Computed values

Compound, Space group, System, Theory, Remark, Result
barium aluminum tantalate, "Fm3̄m, #225", +1.5% uniaxial deformation along [001], r2SCAN, -, lowest optical phonon at the zone centre (negative if imaginary) 136.6 cm⁻¹; mean lattice thermal conductivity at 300 K 7.593 W/(m K); lattice thermal conductivity across the c axis at 300 K 7.741 W/(m K); lattice thermal conductivity along the c axis at 300 K 7.299 W/(m K); mean lattice thermal conductivity at 300 K with a single isotope of each element 7.620 W/(m K)
α-titanium, -, under +1.5% shear between [112̄0] and [11̄00], MEAM (force field), -, energy relative to the unstrained cell 0.554 meV/atom; shear stress 0.672 GPa
EuMg₂Au, "Cmcm, #63", -, HSE06, -, density of states within about 0.4 eV of the Fermi level 0.453 states/eV per atom; spin polarisation near the Fermi level 6.46 %; largest spin moment on one atom 6.988 μB
InSbS3, Cmc21, -2.4% uniaxial strain along [010], HSE06+D3(BJ), -, computed band gap 0.95 eV
Ti₃CoIr₂Al₆, "Cmmm, #65", at a pressure of 20 GPa, r2SCAN, -, volume 13.1 Å³ per atom
MgBiSbF₁₂, "P1, #1", -, LDA, -, volume 12.1 Å³ per atom
HfIrPtNi, "Pmmm, #47", -, MACE-MPA-0 (machine-learned potential), -, volume 15.0 Å³ per atom
Ta5Ru, Cmmm, -, HSE06, -, density of states within about 0.2 eV of the Fermi level 0.684 states/eV per atom
SrCaS₂, "P4/mmm, #123", under biaxial strain of +3% in the (001) plane, EV93, -, computed smallest direct gap 3.002 eV
NbS₂F₂, "P1̄, #2", at a pressure of 4 GPa, rVV10, without LO-TO splitting, highest zone-center phonon frequency 564 cm⁻¹
Ag₂ZnSiSeS₃, "P1, #1", -, PBEsol, doubtful, hole mass (harmonic mean over directions) 0.864 m_e
magnesium peroxide, "Pa3̄, #205", under biaxial strain of -3% in the (001) plane, SevenNet-0 (machine-learned potential), -, "energy relative to the unstrained cell 11.86 meV/atom; mean in-plane stress, positive in tension -6.780 GPa"